First-principles data

crystal, space group, method, largest atomic magnetic moment [μB], saturation magnetic polarisation J_s [T], magnitude of the spin polarization at the Fermi level [%], energy of the lowest non-ferromagnetic order relative to the ferromagnetic state [meV per magnetic atom]
NbTiO4, "I4_1md, #109", DFT-r2SCAN, 0.38, 0.17, 97, 13